First-principles data

Crystal & Symmetry & System & Theory & Result \\
\hline
Al$_2$In$_2$BiAs$_2$Sb & Pmm2, No. 25 & uniaxial [010] strain of -1% & PBE & largest Al–ligand distance in the first coordination shell 2.740 Å; strain averaged over the two transverse directions 0.341 % \\
BiCl$_3$ & - & 2D sheet & PBEsol & electron affinity χ 4.32 eV \\